Mn2CoB2 in P4/mbm by r2SCAN, with independent particles → film k at 365 nm 2.76, 365 nm refractive index (RI) of the film 2.47